DFT results

formula  case  method  remark  initial-state In 1s core-level shift (CLS) from the mean In binding energy in the defect-free film [eV]  In 1s binding energy shift in the initial-state approximation, relative to the same atom without the defect [eV]
amorphous InGaZnO4 of low density (5.24 g/cm³)  In atom (bonded to 4 O; 2.48 Å from the defect) at interstitial H (charge +1; as a hydroxyl; nearest metals Zn at 2.4 Å, In at 2.5 Å, In at 2.7 Å, In at 2.7 Å and Zn at 3.6 Å)  r2SCAN meta-GGA  not checked against measurements; a learned potential made the glass; without the cell's charged background, about 0.2 eV higher per unit of positive charge; with the core hole its sign may differ  0.67  0.33